[PBEsol] GaInO3 (space group R3c, No. 161), +3% uniaxial deformation along [0001] (remark: doubtful): hole effective mass m_h* harmonically averaged over directions = 1.446 m_0
[PET-OMat-S (machine-learned potential)] GaAlNP (space group P3m1), +1% uniaxial strain along [0001] (remark: without LO-TO splitting): maximum zone-center phonon frequency (no LO-TO splitting) = 515 1/cm
[LDA] Ag (space group Im-3m): average DOS within approximately ±0.2 eV of the Fermi level = 0.268 states/eV per atom, average electron speed at the Fermi level = 14.14 10⁵ m/s, C11 = 129.8 GPa, C12 = 137.5 GPa, C44 = 82.55 GPa
[PBEsol] ordered Al0.5In0.5As0.5Sb0.5 (space group Pmm2, No. 25): ρ_calc = 4.930 g/cm^3, mean nearest-neighbour (NN) spacing = 2.584 Å, cell parameter a = 4.297 Å, unit-cell edge length b = 4.341 Å, lattice constant c = 6.111 Å, average As-site bond length (4 nearest neighbors) = 2.585 Å
[MACE-MPA-0 (machine-learned potential)] ZnCd2S3 (space group P3m1, No. 156): volume per atom = 24.2 Å³ per atom
[PBE0@PBE] cubic hafnia: calculated bandgap energy = 6.33 eV [measured: HfO2 (amorphous): band gap = 5.7 eV (electron energy loss spectroscopy)]
[LDA] willemite-II silicon nitride: formation energy = -1.41 eV per atom [measured: Si3N4 (β, P63): formation enthalpy = -827.8 kJ/mol]
[PBEsol] gold: average DOS within approximately ±0.2 eV of the Fermi level = 0.295 states/eV per atom, average electron speed at the Fermi level = 13.08 10⁵ m/s, Young's modulus (Voigt–Reuss–Hill average) = 74.11 GPa, C11 = 181.2 GPa, C12 = 160.7 GPa, C44 = 47.55 GPa [measured: Young's modulus = 82.7 GPa (fcc), C11 = 192.5 GPa (fcc, single crystal, 300 K), C12 = 162 GPa (cubic, single crystal, 298 K, adiabatic), C44 = 42 GPa (fcc)]
[PBE] Fe4Co3Ni (space group Im-3m): volume per atom = 11.5 Å³ per atom
[PBE] IGZO (space group R3m, No. 160), -1% isotropic strain within the (0001) plane: volume per atom = 12.0 Å³ per atom
[PBE+U] Fe5Gd2Si8 (space group P-3m1, No. 164): formation energy = -0.55 eV per atom
[AM05+U] YGdN2 (space group P-6m2, No. 187): largest atomic spin magnetic moment = 6.876 μB
[HSE06@PBE] Ga2PAs (space group Cm), -1% biaxial strain in the (100) plane: calculated minimum direct band gap = 1.980 eV [measured: GaP0.5As0.5 (alloy, F-43m): smallest direct gap = 2.04 eV (polycrystal, 1e+17 carriers per cm³, 300 K, electroreflectance)]
[r2SCAN+D3(BJ)] ordered GaSe0.875S0.125 (space group Pm, No. 6): ρ_calc = 4.922 g/cm^3, mean nearest-neighbour (NN) spacing = 2.425 Å, cell parameter a = 6.464 Å, unit-cell edge length b = 3.732 Å, lattice constant c = 16.12 Å, lattice parameter β (conventional cell) = 97.61 degrees
[PET-OMat-S (machine-learned potential)] AgNb3 (space group Pm-3m, No. 221), lattice parameters set to Zr3Ag values (remark: without LO-TO splitting): maximum zone-center phonon frequency (no LO-TO splitting) = 131 1/cm
[PBEsol] Al2TaSc (space group Pmn2_1, No. 31), -2% isotropic strain within the (001) plane: volume per atom = 18.0 Å³ per atom